Relaxed structures from a DFT study of a neutral Bi atom on Si's site in clean Si(001)-2×1, strained by −1.5% in its plane

They can include metastable forms and reference structures, such as a clean host or a free molecule. Learned potentials proposed many of the starting structures, and made any amorphous part.

A slab (BiH32Si223, net moment 1 μB), relaxed in r2SCAN+rVV10 with the first 64 atoms held:
256
Lattice="15.1441 0 0 0 15.1441 0 0 0 32.5" pbc="T T F"
H 1.122 1.893 6
H 2.664 1.893 6
H 4.908 1.893 6
H 6.45 1.893 6
H 8.694 1.893 6
H 10.236 1.893 6
H 12.48 1.893 6
H 14.022 1.893 6
H 1.122 5.679 6
H 2.664 5.679 6
H 4.908 5.679 6
H 6.45 5.679 6
H 8.694 5.679 6
H 10.236 5.679 6
H 12.48 5.679 6
H 14.022 5.679 6
H 1.122 9.465 6
H 2.664 9.465 6
H 4.908 9.465 6
H 6.45 9.465 6
H 8.694 9.465 6
H 10.236 9.465 6
H 12.48 9.465 6
H 14.022 9.465 6
H 1.122 13.251 6
H 2.664 13.251 6
H 4.908 13.251 6
H 6.45 13.251 6
H 8.694 13.251 6
H 10.236 13.251 6
H 12.48 13.251 6
H 14.022 13.251 6
Si 0 1.893 6.98
Si 3.786 1.893 6.98
Si 7.572 1.893 6.98
Si 11.358 1.893 6.98
Si 0 5.679 6.98
Si 3.786 5.679 6.98
Si 7.572 5.679 6.98
Si 11.358 5.679 6.98
Si 0 9.465 6.98
Si 3.786 9.465 6.98
Si 7.572 9.465 6.98
Si 11.358 9.465 6.98
Si 0 13.251 6.98
Si 3.786 13.251 6.98
Si 7.572 13.251 6.98
Si 11.358 13.251 6.98
Si 0 0 8.354
Si 3.786 0 8.354
Si 7.572 0 8.354
Si 11.358 0 8.354
Si 0 3.786 8.354
Si 3.786 3.786 8.354
Si 7.572 3.786 8.354
Si 11.358 3.786 8.354
Si 0 7.572 8.354
Si 3.786 7.572 8.354
Si 7.572 7.572 8.354
Si 11.358 7.572 8.354
Si 0 11.358 8.354
Si 3.786 11.358 8.354
Si 7.572 11.358 8.354
Si 11.358 11.358 8.354
Si 1.893 0 9.718
Si 5.68 0 9.73
Si 9.465 0 9.722
Si 13.251 0 9.73
Si 1.893 3.785 9.723
Si 5.679 3.785 9.73
Si 9.465 3.786 9.723
Si 13.251 3.785 9.73
Si 1.893 7.572 9.721
Si 5.679 7.572 9.73
Si 9.465 7.572 9.722
Si 13.251 7.572 9.73
Si 1.893 11.359 9.723
Si 5.679 11.359 9.73
Si 9.465 11.359 9.723
Si 13.251 11.359 9.73
Si 1.893 1.889 11.089
Si 5.68 1.892 11.108
Si 9.465 1.892 11.093
Si 13.25 1.892 11.108
Si 1.893 5.68 11.091
Si 5.679 5.679 11.107
Si 9.465 5.679 11.093
Si 13.251 5.679 11.107
Si 1.893 9.464 11.091
Si 5.679 9.465 11.107
Si 9.465 9.465 11.093
Si 13.251 9.465 11.106
Si 1.893 13.255 11.089
Si 5.68 13.252 11.108
Si 9.465 13.252 11.093
Si 13.25 13.252 11.108
Si 0.01 1.887 12.471
Si 3.776 1.889 12.471
Si 7.582 1.891 12.476
Si 11.348 1.892 12.476
Si 0.009 5.679 12.473
Si 3.777 5.68 12.472
Si 7.58 5.679 12.474
Si 11.35 5.679 12.474
Si 0.009 9.464 12.473
Si 3.777 9.464 12.472
Si 7.58 9.465 12.474
Si 11.35 9.466 12.474
Si 0.01 13.256 12.471
Si 3.776 13.256 12.471
Si 7.582 13.252 12.476
Si 11.348 13.253 12.476
Si 0.024 3.781 13.839
Si 3.77 3.784 13.839
Si 7.59 3.786 13.849
Si 11.348 3.786 13.849
Si 0.011 7.572 13.848
Si 3.769 7.572 13.849
Si 7.58 7.572 13.849
Si 11.343 7.572 13.847
Si 0.024 11.362 13.839
Si 3.77 11.361 13.839
Si 7.59 11.358 13.849
Si 11.348 11.358 13.849
Si 0.008 0 13.854
Si 3.77 0 13.853
Si 7.582 0 13.854
Si 11.339 0 13.854
Si 5.676 0 15.204
Si 13.243 0 15.204
Si 1.898 3.785 15.249
Si 5.675 3.778 15.182
Si 13.264 3.775 15.182
Si 5.674 7.572 15.199
Si 9.461 7.572 15.247
Si 13.248 7.572 15.196
Si 1.897 11.359 15.249
Si 5.675 11.366 15.182
Si 13.264 11.369 15.182
Si 1.888 0 15.254
Si 9.46 0 15.258
Si 9.47 3.786 15.254
Si 1.889 7.572 15.252
Si 9.47 11.358 15.254
Si 5.667 5.665 16.546
Si 13.267 5.664 16.542
Si 5.667 9.479 16.547
Si 13.267 9.48 16.542
Si 1.892 1.896 16.637
Si 5.676 1.899 16.562
Si 9.464 1.896 16.642
Si 13.249 1.896 16.565
Si 1.894 5.678 16.637
Si 9.467 5.684 16.638
Si 1.894 9.466 16.637
Si 9.466 9.46 16.638
Si 1.892 13.249 16.637
Si 5.676 13.245 16.562
Si 9.464 13.248 16.643
Si 13.249 13.248 16.565
Si 3.823 1.895 17.976
Si 7.53 1.904 17.976
Si 11.395 1.897 17.981
Si 15.105 1.896 17.975
Si 11.416 5.65 17.952
Si 3.825 5.676 17.976
Si 7.519 5.651 17.956
Si 15.107 5.675 17.974
Si 3.824 9.468 17.976
Si 7.52 9.494 17.956
Si 11.416 9.494 17.952
Si 15.107 9.469 17.974
Si 3.823 13.249 17.975
Si 7.529 13.241 17.976
Si 11.395 13.246 17.98
Si 15.105 13.249 17.975
Si 11.628 7.572 19.246
Si 3.863 0 19.347
Si 7.519 0 19.331
Si 15.108 0 19.344
Si 3.858 7.572 19.349
Si 7.376 7.572 19.257
Si 15.13 7.572 19.346
Si 11.435 -0.001 19.35
Si 3.821 3.786 19.354
Si 7.491 3.788 19.374
Si 11.396 3.787 19.369
Si 15.061 3.787 19.354
Si 3.822 11.358 19.354
Si 7.491 11.357 19.374
Si 11.396 11.356 19.369
Si 15.061 11.358 19.354
Si 1.916 0 20.605
Si 9.468 -0.001 20.579
Si 9.442 3.733 20.633
Si 1.865 3.785 20.609
Si 1.923 7.572 20.608
Si 1.866 11.36 20.609
Si 9.442 11.411 20.633
Bi 9.517 7.571 20.748
Si 5.702 0 20.829
Si 13.282 0 20.829
Si 13.225 3.782 20.849
Si 13.226 11.362 20.849
Si 5.645 3.783 20.85
Si 5.669 7.572 20.862
Si 13.333 7.572 20.862
Si 5.645 11.361 20.85
Si 9.465 1.84 21.953
Si 1.892 1.891 21.959
Si 1.891 5.679 21.957
Si 1.891 9.466 21.955
Si 1.892 13.253 21.96
Si 9.465 13.304 21.954
Si 9.462 5.389 22.243
Si 9.461 9.753 22.241
Si 5.68 1.884 22.252
Si 13.249 1.884 22.251
Si 5.675 5.672 22.271
Si 13.251 5.671 22.269
Si 5.675 9.472 22.271
Si 13.251 9.473 22.269
Si 5.68 13.26 22.253
Si 13.249 13.26 22.252
Si 3.683 1.779 23.511
Si 11.245 1.762 23.486
Si 0.101 2 23.51
Si 7.679 1.983 23.501
Si 0.109 5.563 23.517
Si 3.672 5.795 23.515
Si 3.672 9.352 23.513
Si 0.11 9.578 23.514
Si 0.1 13.14 23.512
Si 7.678 13.159 23.502
Si 3.683 13.368 23.513
Si 11.245 13.384 23.487
Si 7.607 5.58 23.631
Si 11.327 9.371 23.65
Si 7.608 9.563 23.63
Si 11.327 5.775 23.651
Si 8.58 -0.001 24.251
Si 2.796 3.784 24.257
Si 10.433 3.769 24.302
Si 0.991 7.57 24.262
Si 2.795 11.363 24.257
Si 10.432 11.377 24.302
Si 0.991 15.142 24.256
Si 8.484 7.571 24.391
Si 3.202 0.002 25.012
Si 10.789 0.001 25.016
Si 8.197 3.735 25.008
Si 0.585 3.779 25.009
Si 3.201 7.574 25.016
Si 0.584 11.36 25.009
Si 8.196 11.407 25.01
Si 10.728 7.574 25.057

A slab (BiH32Si223, net moment 1 μB), relaxed in r2SCAN+rVV10 with the first 64 atoms held:
256
Lattice="15.1441 0 0 0 15.1441 0 0 0 32.5" pbc="T T F"
H 1.122 1.893 6
H 2.664 1.893 6
H 4.908 1.893 6
H 6.45 1.893 6
H 8.694 1.893 6
H 10.236 1.893 6
H 12.48 1.893 6
H 14.022 1.893 6
H 1.122 5.679 6
H 2.664 5.679 6
H 4.908 5.679 6
H 6.45 5.679 6
H 8.694 5.679 6
H 10.236 5.679 6
H 12.48 5.679 6
H 14.022 5.679 6
H 1.122 9.465 6
H 2.664 9.465 6
H 4.908 9.465 6
H 6.45 9.465 6
H 8.694 9.465 6
H 10.236 9.465 6
H 12.48 9.465 6
H 14.022 9.465 6
H 1.122 13.251 6
H 2.664 13.251 6
H 4.908 13.251 6
H 6.45 13.251 6
H 8.694 13.251 6
H 10.236 13.251 6
H 12.48 13.251 6
H 14.022 13.251 6
Si 0 1.893 6.98
Si 3.786 1.893 6.98
Si 7.572 1.893 6.98
Si 11.358 1.893 6.98
Si 0 5.679 6.98
Si 3.786 5.679 6.98
Si 7.572 5.679 6.98
Si 11.358 5.679 6.98
Si 0 9.465 6.98
Si 3.786 9.465 6.98
Si 7.572 9.465 6.98
Si 11.358 9.465 6.98
Si 0 13.251 6.98
Si 3.786 13.251 6.98
Si 7.572 13.251 6.98
Si 11.358 13.251 6.98
Si 0 0 8.354
Si 3.786 0 8.354
Si 7.572 0 8.354
Si 11.358 0 8.354
Si 0 3.786 8.354
Si 3.786 3.786 8.354
Si 7.572 3.786 8.354
Si 11.358 3.786 8.354
Si 0 7.572 8.354
Si 3.786 7.572 8.354
Si 7.572 7.572 8.354
Si 11.358 7.572 8.354
Si 0 11.358 8.354
Si 3.786 11.358 8.354
Si 7.572 11.358 8.354
Si 11.358 11.358 8.354
Si 1.893 0 9.718
Si 5.679 0 9.73
Si 9.465 0 9.722
Si 13.25 0 9.73
Si 1.893 3.785 9.723
Si 5.679 3.785 9.73
Si 9.465 3.786 9.723
Si 13.251 3.785 9.73
Si 1.893 7.572 9.721
Si 5.679 7.572 9.73
Si 9.465 7.572 9.722
Si 13.251 7.572 9.73
Si 1.893 11.359 9.723
Si 5.679 11.359 9.73
Si 9.465 11.359 9.723
Si 13.251 11.359 9.73
Si 1.893 1.889 11.089
Si 5.68 1.892 11.108
Si 9.465 1.892 11.093
Si 13.25 1.892 11.108
Si 1.893 5.68 11.091
Si 5.679 5.679 11.106
Si 9.465 5.679 11.093
Si 13.251 5.679 11.106
Si 1.893 9.464 11.091
Si 5.679 9.465 11.107
Si 9.465 9.465 11.093
Si 13.251 9.465 11.107
Si 1.893 13.255 11.089
Si 5.68 13.252 11.108
Si 9.465 13.252 11.093
Si 13.25 13.252 11.108
Si 0.01 1.888 12.471
Si 3.776 1.888 12.471
Si 7.582 1.891 12.476
Si 11.349 1.892 12.476
Si 0.009 5.68 12.472
Si 3.777 5.68 12.472
Si 7.58 5.678 12.473
Si 11.35 5.679 12.474
Si 0.009 9.464 12.472
Si 3.777 9.465 12.473
Si 7.58 9.466 12.474
Si 11.35 9.466 12.474
Si 0.01 13.255 12.471
Si 3.776 13.257 12.471
Si 7.582 13.252 12.476
Si 11.349 13.253 12.476
Si 0.016 3.783 13.839
Si 3.762 3.782 13.839
Si 7.582 3.786 13.848
Si 11.34 3.787 13.848
Si 0.017 7.572 13.849
Si 3.775 7.572 13.848
Si 7.587 7.572 13.847
Si 11.35 7.572 13.849
Si 0.016 11.361 13.839
Si 3.762 11.363 13.839
Si 7.582 11.358 13.849
Si 11.34 11.358 13.849
Si 0.016 0 13.853
Si 3.778 0 13.854
Si 7.591 0 13.853
Si 11.348 0 13.854
Si 5.687 0 15.204
Si 13.255 0 15.204
Si 1.889 3.785 15.249
Si 5.666 3.775 15.182
Si 13.255 3.778 15.182
Si 5.683 7.572 15.196
Si 9.469 7.572 15.247
Si 13.256 7.572 15.199
Si 1.888 11.359 15.249
Si 5.666 11.369 15.182
Si 13.255 11.366 15.182
Si 1.898 0 15.254
Si 9.47 0 15.258
Si 9.46 3.786 15.254
Si 1.897 7.572 15.252
Si 9.46 11.358 15.254
Si 5.664 5.665 16.542
Si 13.263 5.665 16.547
Si 5.663 9.48 16.542
Si 13.264 9.479 16.546
Si 1.894 1.895 16.637
Si 5.681 1.896 16.564
Si 9.466 1.896 16.642
Si 13.254 1.899 16.561
Si 1.892 5.678 16.636
Si 9.464 5.684 16.638
Si 1.892 9.466 16.637
Si 9.464 9.46 16.638
Si 1.894 13.249 16.637
Si 5.681 13.248 16.565
Si 9.466 13.248 16.642
Si 13.254 13.245 16.562
Si 3.825 1.895 17.974
Si 7.535 1.898 17.98
Si 11.401 1.903 17.975
Si 15.107 1.895 17.975
Si 3.823 5.675 17.974
Si 7.514 5.65 17.952
Si 11.41 5.651 17.956
Si 15.106 5.676 17.976
Si 3.823 9.468 17.974
Si 7.514 9.494 17.952
Si 11.411 9.493 17.956
Si 15.106 9.468 17.976
Si 3.825 13.248 17.975
Si 7.536 13.247 17.981
Si 11.401 13.241 17.976
Si 15.108 13.25 17.975
Si 7.303 7.572 19.246
Si 3.823 0 19.344
Si 11.411 0 19.331
Si 15.068 0 19.347
Si 3.8 7.572 19.346
Si 11.553 7.572 19.257
Si 15.072 7.572 19.349
Si 7.496 0 19.35
Si 3.869 3.786 19.353
Si 7.534 3.788 19.369
Si 11.439 3.788 19.374
Si 15.108 3.786 19.353
Si 3.869 11.357 19.354
Si 7.534 11.356 19.37
Si 11.439 11.356 19.374
Si 15.109 11.358 19.354
Si 1.87 0 20.605
Si 9.462 0.002 20.578
Si 9.488 3.734 20.632
Si 1.92 3.784 20.608
Si 1.862 7.572 20.608
Si 1.921 11.36 20.609
Si 9.488 11.412 20.633
Bi 9.412 7.578 20.75
Si 5.648 0 20.829
Si 13.228 0 20.829
Si 5.705 3.782 20.848
Si 13.285 3.784 20.85
Si 5.705 11.362 20.849
Si 13.285 11.361 20.85
Si 5.597 7.571 20.861
Si 13.26 7.572 20.862
Si 9.466 1.842 21.954
Si 1.894 1.892 21.96
Si 1.895 5.678 21.955
Si 1.895 9.465 21.957
Si 1.894 13.253 21.96
Si 9.466 13.306 21.951
Si 9.468 5.394 22.238
Si 9.468 9.76 22.248
Si 5.681 1.884 22.251
Si 13.25 1.884 22.252
Si 5.679 5.67 22.268
Si 13.254 5.672 22.271
Si 5.678 9.473 22.269
Si 13.255 9.472 22.271
Si 5.681 13.26 22.251
Si 13.25 13.26 22.252
Si 0.103 1.776 23.512
Si 7.685 1.76 23.487
Si 3.686 2.003 23.511
Si 11.251 1.986 23.502
Si 3.677 5.565 23.515
Si 0.113 5.792 23.513
Si 0.114 9.35 23.514
Si 3.677 9.58 23.516
Si 3.686 13.142 23.511
Si 11.251 13.162 23.5
Si 0.102 13.365 23.512
Si 7.686 13.382 23.484
Si 11.32 5.58 23.629
Si 7.604 5.772 23.649
Si 11.324 9.563 23.632
Si 7.601 9.368 23.653
Si 2.795 0.001 24.256
Si 10.351 0.002 24.252
Si 0.992 3.781 24.255
Si 8.5 3.766 24.302
Si 2.795 7.573 24.26
Si 0.991 11.361 24.257
Si 8.495 11.374 24.301
Si 10.447 7.572 24.392
Si 0.583 -0.001 25.011
Si 10.735 3.736 25.012
Si 3.202 3.782 25.01
Si 0.585 7.57 25.016
Si 3.202 11.364 25.01
Si 10.731 11.41 25.007
Si 8.142 15.142 25.016
Si 8.202 7.569 25.057

A slab (BiH32Si223, net moment 1 μB), relaxed in r2SCAN+rVV10 with the first 64 atoms held:
256
Lattice="15.1441 0 0 0 15.1441 0 0 0 32.5" pbc="T T F"
H 1.122 1.893 6
H 2.664 1.893 6
H 4.908 1.893 6
H 6.45 1.893 6
H 8.694 1.893 6
H 10.236 1.893 6
H 12.48 1.893 6
H 14.022 1.893 6
H 1.122 5.679 6
H 2.664 5.679 6
H 4.908 5.679 6
H 6.45 5.679 6
H 8.694 5.679 6
H 10.236 5.679 6
H 12.48 5.679 6
H 14.022 5.679 6
H 1.122 9.465 6
H 2.664 9.465 6
H 4.908 9.465 6
H 6.45 9.465 6
H 8.694 9.465 6
H 10.236 9.465 6
H 12.48 9.465 6
H 14.022 9.465 6
H 1.122 13.251 6
H 2.664 13.251 6
H 4.908 13.251 6
H 6.45 13.251 6
H 8.694 13.251 6
H 10.236 13.251 6
H 12.48 13.251 6
H 14.022 13.251 6
Si 0 1.893 6.98
Si 3.786 1.893 6.98
Si 7.572 1.893 6.98
Si 11.358 1.893 6.98
Si 0 5.679 6.98
Si 3.786 5.679 6.98
Si 7.572 5.679 6.98
Si 11.358 5.679 6.98
Si 0 9.465 6.98
Si 3.786 9.465 6.98
Si 7.572 9.465 6.98
Si 11.358 9.465 6.98
Si 0 13.251 6.98
Si 3.786 13.251 6.98
Si 7.572 13.251 6.98
Si 11.358 13.251 6.98
Si 0 0 8.354
Si 3.786 0 8.354
Si 7.572 0 8.354
Si 11.358 0 8.354
Si 0 3.786 8.354
Si 3.786 3.786 8.354
Si 7.572 3.786 8.354
Si 11.358 3.786 8.354
Si 0 7.572 8.354
Si 3.786 7.572 8.354
Si 7.572 7.572 8.354
Si 11.358 7.572 8.354
Si 0 11.358 8.354
Si 3.786 11.358 8.354
Si 7.572 11.358 8.354
Si 11.358 11.358 8.354
Si 1.892 3.785 9.723
Si 5.679 3.784 9.73
Si 9.465 3.784 9.723
Si 13.252 3.785 9.73
Si 1.893 7.573 9.723
Si 5.679 7.574 9.73
Si 9.465 7.574 9.723
Si 13.252 7.573 9.73
Si 1.891 11.363 9.72
Si 5.679 11.36 9.73
Si 9.464 11.36 9.723
Si 13.253 11.363 9.728
Si 1.892 15.139 9.72
Si 5.68 15.142 9.731
Si 9.465 15.142 9.723
Si 13.253 15.14 9.728
Si 1.885 1.887 11.086
Si 5.678 1.891 11.107
Si 9.466 1.891 11.094
Si 13.259 1.887 11.101
Si 1.89 5.679 11.093
Si 5.676 5.679 11.105
Si 9.468 5.679 11.091
Si 13.254 5.679 11.106
Si 1.886 9.471 11.086
Si 5.678 9.467 11.107
Si 9.466 9.467 11.094
Si 13.259 9.471 11.1
Si 1.893 13.251 11.098
Si 5.679 13.251 11.111
Si 9.465 13.251 11.098
Si 13.251 13.251 11.111
Si 0.008 1.889 12.478
Si 3.768 1.878 12.462
Si 7.58 1.888 12.476
Si 11.36 1.878 12.462
Si 0.008 5.679 12.479
Si 3.775 5.679 12.473
Si 7.58 5.679 12.468
Si 11.353 5.679 12.473
Si 0.008 9.469 12.478
Si 3.768 9.481 12.462
Si 7.58 9.47 12.476
Si 11.36 9.481 12.462
Si 0.008 13.251 12.479
Si 3.779 13.251 12.481
Si 7.58 13.251 12.48
Si 11.35 13.251 12.48
Si 3.753 3.769 13.827
Si 7.589 3.789 13.843
Si 11.372 3.77 13.828
Si 3.746 7.589 13.828
Si 7.582 7.569 13.843
Si 11.365 7.589 13.827
Si 3.767 -0.001 13.857
Si 7.581 -0.001 13.858
Si 11.344 -0.001 13.857
Si 0.017 3.783 13.852
Si 0.011 7.574 13.852
Si 0.017 11.359 13.856
Si 3.774 11.359 13.857
Si 7.588 11.358 13.858
Si 11.351 11.36 13.857
Si 0.01 15.142 13.856
Si 5.662 3.744 15.163
Si 9.491 3.745 15.217
Si 13.259 3.781 15.206
Si 5.654 7.615 15.163
Si 9.483 7.614 15.216
Si 13.251 7.577 15.205
Si 5.683 11.361 15.207
Si 13.257 11.361 15.207
Si 5.674 15.141 15.207
Si 13.249 15.141 15.207
Si 1.894 3.781 15.259
Si 1.886 7.576 15.259
Si 1.896 11.36 15.26
Si 9.47 11.361 15.258
Si 1.888 15.141 15.26
Si 9.461 15.141 15.258
Si 5.471 5.679 16.424
Si 9.669 5.68 16.501
Si 1.889 1.89 16.646
Si 5.668 1.888 16.58
Si 13.255 1.889 16.572
Si 1.87 5.678 16.643
Si 13.277 5.68 16.565
Si 1.889 9.467 16.647
Si 5.669 9.471 16.582
Si 13.255 9.468 16.572
Si 5.677 13.251 16.579
Si 13.252 13.251 16.576
Si 9.473 1.887 16.653
Si 9.474 9.472 16.653
Si 1.892 13.251 16.65
Si 9.467 13.251 16.651
Si 7.533 1.842 17.98
Si 3.815 1.884 17.991
Si 11.403 1.882 17.987
Si 15.106 1.891 17.989
Si 3.775 5.68 18.004
Bi 7.53 5.681 18.007
Si 11.45 5.681 18.004
Si 15.106 5.677 17.996
Si 3.815 9.472 17.992
Si 7.535 9.519 17.981
Si 11.403 9.473 17.988
Si 15.106 9.468 17.989
Si 15.106 13.25 17.99
Si 3.822 13.252 17.99
Si 7.535 13.25 17.989
Si 11.397 13.252 17.989
Si 15.108 -0.001 19.364
Si 3.82 3.774 19.366
Si 11.399 3.774 19.359
Si 15.066 3.78 19.368
Si 3.865 7.583 19.37
Si 11.442 7.585 19.367
Si 15.111 7.575 19.364
Si 3.818 11.362 19.37
Si 7.494 11.383 19.385
Si 11.392 11.362 19.366
Si 15.064 11.358 19.369
Si 3.863 15.139 19.374
Si 7.537 15.12 19.379
Si 11.435 15.14 19.372
Si 7.497 3.568 19.538
Si 7.548 7.793 19.538
Si 1.913 -0.001 20.631
Si 9.491 0.002 20.638
Si 1.869 3.784 20.633
Si 1.916 7.574 20.632
Si 1.866 11.36 20.632
Si 9.448 11.363 20.639
Si 9.488 3.767 20.683
Si 9.537 7.6 20.694
Si 13.28 -0.001 20.852
Si 5.603 3.759 20.914
Si 13.223 3.781 20.854
Si 5.666 7.598 20.912
Si 13.284 7.573 20.855
Si 5.642 11.362 20.864
Si 13.22 11.357 20.852
Si 5.702 15.14 20.863
Si 1.897 1.89 21.984
Si 9.488 1.872 22.022
Si 1.895 5.68 21.978
Si 9.458 5.681 22.002
Si 1.896 9.468 21.983
Si 9.485 9.499 22.031
Si 1.887 13.252 21.983
Si 9.462 13.255 21.987
Si 5.664 1.864 22.313
Si 13.248 1.888 22.27
Si 5.683 5.678 22.293
Si 13.248 5.677 22.263
Si 5.661 9.492 22.313
Si 13.249 9.468 22.27
Si 13.243 13.25 22.263
Si 5.673 13.251 22.282
Si 0.101 2.003 23.522
Si 7.679 1.997 23.545
Si 0.1 5.566 23.519
Si 7.679 5.569 23.547
Si 3.674 5.787 23.534
Si 11.258 5.779 23.532
Si 0.101 9.577 23.525
Si 0.09 13.138 23.523
Si 7.675 13.139 23.533
Si 3.671 13.361 23.537
Si 11.251 13.357 23.525
Si 3.666 1.764 23.558
Si 11.273 1.765 23.562
Si 3.664 9.363 23.556
Si 11.279 9.361 23.569
Si 7.674 9.585 23.551
Si 2.794 3.781 24.281
Si 10.389 3.773 24.287
Si 0.977 7.57 24.271
Si 8.551 7.578 24.287
Si 2.777 11.365 24.291
Si 10.38 11.358 24.291
Si 0.972 15.139 24.274
Si 8.558 15.136 24.29
Si 0.578 3.786 25.016
Si 8.174 3.781 25.03
Si 3.185 7.567 25.032
Si 10.766 7.56 25.024
Si 0.561 11.36 25.023
Si 8.164 11.368 25.04
Si 3.175 15.129 25.044
Si 10.771 15.121 25.041
